Calculated properties

crystal & system & theory & remark & result \\
\hline
gas-phase reaction Ti(CH3)2Cp2 → TiCp2 + C2H6 & - & r2SCAN-D4//PBE0-D3(BJ) & not checked against measurements & Δ$_{r}$H(298 K) 33.5 kJ mol⁻¹ \\
the gas-phase abstraction Zn(C2H5)2 + H → Zn(C2H4)(C2H5) + H2 & - & PBE0-D3(BJ)//ωB97X-D3(BJ) & - & Δ$_{r}$H(298 K) -40.3 kJ mol⁻¹ \\
gas-phase reaction Ti(NMe2)4 + SiH4 → TiH(NMe2)3 + SiH3(NMe2) & - & ωB97M-V//PBE0-D3(BJ) & not checked against measurements & ΔH$_{rxn}$ at 298 K 47.5 kJ mol⁻¹; reaction Gibbs free energy at 298 K and 1 bar 39 kJ mol⁻¹; reaction Gibbs free energy at 500 K and 1 bar 31 kJ mol⁻¹; reaction Gibbs free energy at 700 K and 1 bar 22 kJ mol⁻¹ \\
gas-phase reaction Al(CH2CHCH2)I2 → AlI2 + CH2CHCH2 & - & ωB97M(2)//PBE0-D3(BJ) & not checked against measurements & Δ$_{r}$H(298 K) 270.4 kJ mol⁻¹ \\
gas-phase ligand exchange Al(CH3CH(CH3)O)(CH3)2 + BH3 → AlH(CH3CH(CH3)O)(CH3) + BH2CH3 & - & PW6B95-D3(BJ)//ωB97X-D3(BJ) & not checked against measurements & Δ$_{r}$H(298 K) -13.3 kJ mol⁻¹ \\
homogeneous gas reaction in which Ir(CH$_{2}$CHCH$_{2}$)(CO)$_{3}$ oxidatively adds SiH$_{2}$Cl$_{2}$ to afford Ir(CH$_{2}$CHCH$_{2}$)(SiH$_{2}$Cl)Cl(CO)$_{3}$ & - & r2SCAN-D4//ωB97X-D3(BJ) & the same calculation in ωB97M-V missed its lab check on transition metals' reaction enthalpies & Δ$_{r}$H(298 K) 27.6 kJ mol⁻¹ \\
gas-phase reaction Ru(EtCp)(dmpd) → Ru(dmpd) + EtCp & dmpd: 2,4-dimethylpentadienyl & optB88-vdW//PBE0-D3(BJ) & not checked against measurements & Δ$_{r}$H(298 K) 485.8 kJ mol⁻¹ \\
the gas-phase oxidative addition Pt(acac)2 + H2O → PtH(acac)2(OH) & acac: acetylacetonate & ωB97M-V//ωB97X-D3(BJ) & this method missed its lab check on transition metals' reaction enthalpies; a species has a lower, rearranged form & Δ$_{r}$H(298 K) 108.5 kJ mol⁻¹; ΔG$_{r}$ at 1 bar and 100 °C 158.9 kJ mol⁻¹; ΔG$_{r}$ at 1 bar and 200 °C 172.7 kJ mol⁻¹; ΔG$_{r}$ at 1 bar and 300 °C 186.3 kJ mol⁻¹; ΔG$_{r}$ at 1 bar and 400 °C 199.8 kJ mol⁻¹ \\
gas-phase ligand exchange Si(CH3)3(N(CH3)2) + AlCl3 → SiCl(CH3)3 + Al(N(CH3)2)Cl2 & - & CCSD(T)//ωB97X-D3(BJ) & not checked against measurements & Δ$_{r}$H(298 K) -2.8 kJ mol⁻¹ \\
gas-phase reaction AlHI2 → AlHI + I & - & r2SCAN-D4//PBE0-D3(BJ) & not checked against measurements & Δ$_{r}$H(298 K) 326.3 kJ mol⁻¹ \\
the gas-phase reaction C2H4 → C2H2 + H2 & - & ωB97M(2)//PBE0-D3(BJ) & not checked against measurements & Δ$_{r}$H(298 K) 180.5 kJ mol⁻¹ \\
gas-phase reaction MoF6 → MoF5 + F & - & RPBE//PBE0-D3(BJ) & - & Δ$_{r}$H(298 K) 388.4 kJ mol⁻¹ \\